Simulation summary

* (10-10) BiInSe₂ surface in R-3m, 6.1-Å-thick slab: r2SCAN valence band maximum below the vacuum level 4.89 eV
* SrSiAs₂O₈, (100) thin film, ~12 Å thick, indexed on the ordered crystal's axes: HISS valence band maximum below the vacuum level 8.26 eV
* (11-20) RhTaBaO₆ surface in P312, 7.9-Å-thick slab: PBEsol valence band maximum below the vacuum level 5.78 eV
* (001) RhSbS surface in P2₁3, 12.0-Å-thick slab: r2SCAN valence band maximum below the vacuum level 5.02 eV
* (101) ordered Ba₂As₀.₅P₀.₅ surface in P4/mmm, 8.8-Å-thick slab: PBEsol valence band maximum below the vacuum level 1.87 eV
* (001) Ag₂SrGeS₄ surface in I222, 11.4-Å-thick slab: LDA valence band maximum below the vacuum level 5.28 eV
* (110) ordered In₀.₅Al₀.₅P surface in I-42d, 8.0-Å-thick slab: vdW-DF-cx valence band maximum below the vacuum level 5.61 eV
* Pb2SeTe in Pmmn, (100) surface, 4.4 Å film: HSE06 valence band maximum below the vacuum level 4.82 eV